- bare Ru(0001) as against amorphous SiO2 with 4.1 × 10¹⁴ OH/cm², initial uptake of (1,3-cyclohexadiene)(p-cymene)ruthenium after the inhibitor acetylacetone (enol) (100 Pa; a full layer wherever it stays), under 10 Pa of precursor: transition-state theory on r²SCAN+rVV10 (no better than guessing on published processes) (remark: this method missed its lab check on sticking probabilities; first steps on ideal surfaces, not a film's selectivity; one patch of a glass that a learned potential made; the limits are for a further step that takes 1 s or no time; the slab has a lower form; this approach missed its lab check on selectivity; uptake on Ru(0001) is rough; uptake on SiO2 may be too low) lower limit of log10 of the uptake rate on Ru(0001) over that on SiO2 (150 °C) -15.0, lower limit of log10 of the uptake rate on Ru(0001) over that on SiO2 (250 °C) -12.1, lower limit of log10 of the uptake rate on Ru(0001) over that on SiO2 (350 °C) -10.1, upper limit of log10 of the uptake rate on Ru(0001) over that on SiO2 (150 °C) -9.2, upper limit of log10 of the uptake rate on Ru(0001) over that on SiO2 (250 °C) -4.9, upper limit of log10 of the uptake rate on Ru(0001) over that on SiO2 (350 °C) -1.9